Simulation summary

AuCoTe₂ (P6₃/mmc, No. 194); BLYP+U; theoretical band gap: 0.0 eV
CuSnSb (P3m1); HSE (remark: doubtful: it relaxed to a cell whose proportions differ from the given one's by over 8%); lowest zone-centre optic mode frequency (negative when imaginary): 89.16 cm-1
Sc4AlN5 (I4/m); r²SCAN; reciprocal of the direction-averaged inverse hole effective mass: 0.388 mₑ
Ga₃Al₄P₃As₄ (R3m, No. 160); GGA-PBEsol (remark: doubtful); static relative permittivity: 12
Sc₄Pd₃AuAg₄ (Imm2, No. 44); HSEsol; DOS within ~0.4 eV of E_F: 0.417 states/eV per atom; enthalpy of mixing ΔH_mix from the I4mm end members ScAuAg and ScPdAg: -0.896 meV/atom
EuSb2O4I (P4/mmm); PBEsol+U+SOC; maximum local spin moment: 5.900 μB; largest orbital moment magnitude on any atom: 1.288 μB
CsLiCdTe₂ (I4̄m2, No. 119); HSE; V/N: 35 Å³/atom
Sc4S4TeSe (Imm2); GGA-PBEsol; theoretical minimum direct energy gap: 1.559 eV
W₂CrFe (Fm3̄m, No. 225), same cell size and shape as Ta₂CrFe; MACE-MPA-0 (machine-learned potential); lowest zone-centre optic mode frequency (negative when imaginary): 120.3 cm-1
Li2BiSbSe4 (P2/m); MACE-MPA-0 (machine-learned potential); formation energy: -0.7 eV/atom
CoCuAl₂ (Pmc2₁, No. 26); r²SCAN; formation energy: -0.3 eV/atom
PtAu₅ (C2/m, No. 12); HSE; theoretical band gap: 0.0 eV
Fe5Ru (Cmmm); GGA-PBEsol; DOS within ~0.2 eV of E_F: 1.000 states/eV per atom; near-E_F spin polarization: 28.43 %; G_Hill: 99.52 GPa; E_VRH: 259.5 GPa; maximum local spin moment: 2.383 μB; ν (Hill average): 0.304
CaAuAgGe₂ (I4̄m2, No. 119), same cell size and shape as CaAuCuGe₂; HSE; DOS within ~0.2 eV of E_F: 0.242 states/eV per atom
monoclinic indium monoselenide (C2/m, No. 12); MACE-MPA-0+D3(BJ) (machine-learned potential); V/N: 26 Å³/atom
Ag2Ga2S3Te (C2), +3% biaxial strain in the (001) plane, other dimensions held; GGA-PBEsol; lowest zone-centre optic mode frequency (negative when imaginary): 36.34 cm-1
BeCd₂STe₂ (P6₃mc, No. 186); WC; theoretical minimum direct energy gap: 0.228 eV
lead metaniobate (C2/m, No. 12); GGA-PBEsol; electron effective mass: 0.94 mₑ
In₂BiSbSe₄ (P2/m, No. 10); SOGGA; V/N: 26 Å³/atom
CsKPdH₂ (I4mm, No. 107); DD-r2SCANH; theoretical band gap: 2.3 eV
CuNbO₃ (C2/m, No. 12); r²SCAN (remark: doubtful); static relative permittivity: 18
Hg3S2Se (C2); HSE06+D3(BJ); V/N: 24 Å³/atom
Ga₅PAs₄ (I4̄m2, No. 119); rev-vdW-DF2 (remark: doubtful: the gap is so narrow that the bands may be inverted); reciprocal of the direction-averaged inverse hole effective mass: 0.045 mₑ
HfAu₄Al (Cmmm, No. 65); HSE; formation energy: -0.5 eV/atom
zinc-blende magnesium selenide (F4̄3m, No. 216); GGA-PBEsol; V/N: 26 Å³/atom
YScInAl (P4mm); DFT-LDA; formation energy: -0.5 eV/atom
MoRhCu2 (P4/mmm); GGA-PBEsol; ab-plane ρ × λ: 5.654 10⁻¹⁶ Ω m²; ρ_0 × λ (∥ c): 9.035 10⁻¹⁶ Ω m²
LiCaIrH₆ (F4̄3m, No. 216); r²SCAN; formation energy: -0.6 eV/atom
Cd₂SnS₂Te (P3m1, No. 156), same cell size and shape as Pb₂SnS₂Te; GGA-PBEsol (remark: doubtful: the gap is so narrow that the bands may be crossed or inverted); theoretical minimum direct energy gap: 0.149 eV
InGa₂TeSe₂ (P3m1, No. 156), (0001) biaxial strain, ε = +1.2%; rVV10; V/N: 30 Å³/atom
GaAl2As3 (I-4m2), -1.2% biaxial strain in the (110) plane; GGA-PBEsol; theoretical band gap: 1.2 eV
TiZrS₃Se (Cm, No. 8); r2SCAN+D3(BJ)-ATM; theoretical minimum direct energy gap: 0.530 eV